DFT results

Within SevenNet-l3i5 (machine-learned potential), SrCaHf2O6 in P4/mmm is found to have a wavenumber of the lowest-lying optical phonon at the Brillouin zone centre (negative if imaginary) of -179.3 1/cm. TaSi3C3Sn in Pmm2 was studied in PET-OMAD-S (machine-learned potential), where its wavenumber of the lowest-lying optical phonon at the Brillouin zone centre (negative if imaginary) equals -251.8 1/cm. Mo2SSe2Te in P3m1, no. 156 (-1.6% biaxial strain in the (0001) plane) was studied in MACE-MPA-0+D3(BJ) (machine-learned potential), where its wavenumber of the lowest-lying optical phonon at the Brillouin zone centre (negative if imaginary) equals 18.85 1/cm. MgZnO2 in Cmmm (-1.6% biaxial strain in the (001) plane) was studied in rigid-ion Morse (force field), where its wavenumber of the lowest-lying optical phonon at the Brillouin zone centre (negative if imaginary) equals 60.57 1/cm. Co5Pd3 in Pm was studied in MEAM (force field), where its wavenumber of the lowest-lying optical phonon at the Brillouin zone centre (negative if imaginary) equals 97.41 1/cm. Within GGA-PBE, wurtzite ZnO in P63mc is found to have a wavenumber of the lowest-lying optical phonon at the Brillouin zone centre (negative if imaginary) of 90.80 1/cm. MnCo7 in P4/mmm, no. 123 was studied in MEAM (force field), where its wavenumber of the lowest-lying optical phonon at the Brillouin zone centre (negative if imaginary) equals 139.2 1/cm. Within PBE+D3, Te-I is found to have a wavenumber of the lowest-lying optical phonon at the Brillouin zone centre (negative if imaginary) of 78.63 1/cm.